AlPS4 in P-42c, Sn substituting for Al, 1 in 4
functional: LDA
total magnetic moment per cell: 0.965 μ_B
maximum local spin moment: 0.240 μ_B

MoTaW in I4mm, (100)-oriented surface, 9.5 Å thick layer
functional: PBEsol
surface energy per unit area: 4.0 J/m²

InN in F-43m, (110) surface, 7.1 Å film
functional: PBEsol
mean nearest-neighbour distance: 2.101 Å
height difference between the highest and lowest nuclei in the film: 5.394 Å
shortest nearest-neighbor distance: 2.060 Å

wurtzite aluminum phosphide in P6<sub>3</sub>mc, (11-20)-oriented surface, 15.5 Å thick layer
functional: PBE+rVV10L
ionization energy: 5.7 eV

ordered Mg<sub>0.5</sub>Zn<sub>0.5</sub>O in Cm
functional: PBEsol
a-axis length: 16.88 Å
b lattice parameter: 3.268 Å
lattice parameter c: 5.147 Å

NiRu in R-3m
functional: LDA
density of states within about 0.4 eV of the Fermi energy: 1.503 states/eV per atom

α-Sn in Fd-3m, (110) surface, 7.1 Å film, hydrogen-capped
functional: LDA
z<sub>max</sub> − z<sub>min</sub> of the non-H nuclei in the slab: 4.471 Å
minimum pair distance r<sub>min</sub> (H atoms omitted): 2.777 Å

MoSeTe in P-3m1, isolated sheet, 1L
functional: LDA
remark: doubtful
ionization energy: 5.0 eV

Ga2AlNAs2 in Imm2, (100) surface, 3.7 Å film
functional: PBE
ionization energy: 4.7 eV

ordered Mg<sub>0.75</sub>Zn<sub>0.25</sub>I<sub>2</sub> in P-3m1
functional: LDA
m<sub>e</sub>*: 0.48 mₑ

Al5P2As3 in I-4m2
functional: r2SCAN
formation energy per atom: -0.7 eV atom⁻¹

CsCl-type MgPd, (110)-oriented surface, 11.3 Å thick layer
functional: PBE
mean nearest-neighbour distance: 2.719 Å
height difference between the highest and lowest nuclei in the film: 9.188 Å
shortest nearest-neighbor distance: 2.663 Å